* adsorbed N₂H₄ on Rh(111) bearing 1.3 preadsorbed 1,1,1,5,5,5-hexafluoroacetylacetonate (hfac) groups per nm², 1.57 nm² cell, hfac: hexafluoroacetylacetonate: r²SCAN+rVV10//rev-vdW-DF2 (remark: the same calculation in rev-vdW-DF2 missed its lab check on clean surfaces; the slab's lower magnetic state isn't used) surface binding energy of the adsorbate, Eb (negative if bound) -2.37 eV
* AlAs (F-43m) with Si on 3.12% of the Al sites (6.8×10²⁰ cm⁻³), periodic array of neutral dopants, at the undoped r2SCAN lattice, no spin-orbit coupling: LAK on r²SCAN geometries (remark: not checked against measurements) theoretical Eg (undoped host) 2.167 eV
* the gas-phase reaction Hf(MeCp)2(CH3)2 + Si(OH)(NH2)3 → Hf(OSi(NH2)3)(MeCp)2(CH3) + CH4, second reactant: a molecular model of a silanol on nitride; surface modeled: silicon nitride: transition-state theory with Eckart tunneling on r²SCAN-D4//ωB97X-D3(BJ) (remark: not checked against measurements) log10(k∞/cm³ molecule⁻¹ s⁻¹) at 100 °C -18.2, log10(k∞/cm³ molecule⁻¹ s⁻¹) at 200 °C -18.1, log10(k∞/cm³ molecule⁻¹ s⁻¹) at 300 °C -18.1, log10(k∞/cm³ molecule⁻¹ s⁻¹) at 400 °C -18.0
* near-interface O vacancy in polar-face SiO₂/4H-SiC interface model 3, a-SiO₂, 1.1 Å from interface 1 with the Si-terminated (0001) face of 4H-SiC, 2-Si-bonded site: TASK (remark: one site in one model; shallow levels aren't counted) stable charge state in the p-type limit (EF at the top of the 4H-SiC valence band) 2 e, most stable charge state when EF lies at the CBM of 4H-SiC 0.00 e